Formula & System & Theory & Remark & Arrhenius activation energy for reaction from the adsorbed state (250 °C) [eV] & log10 of the first-order rate constant for reaction of the adsorbed species, in s⁻¹, at 250 °C & Decadic logarithm of the reverse reaction rate constant, k in s⁻¹, at 250 °C & log10 of the reaction probability per surface collision at 250 °C \\
\hline
methylated amorphous SiO2 (a model of SiOCH), with 2.8 Si-CH3 and 1.4 OH per nm² & reaction OH* + iPrOH → OiPr* + H2O (iPrOH = isopropanol), 1.45 nm² cell, gas at 10 Pa & transition-state theory on ωB97M-V//r²SCAN+rVV10 & r2SCAN+rVV10 missed its lab check on sticking probabilities; one patch of a glass that a learned potential made; the slab may have a lower form & 1.32 & -1.2 & 0.2 & -11.1 \\